Simulation summary

r2SCAN with HSE06 band edges predicts that Nb3Ga on SiGe(110) (remark: this method failed its lab check) has an n-type Schottky barrier of 0.50 eV and a p-type Schottky barrier of 0.53 eV.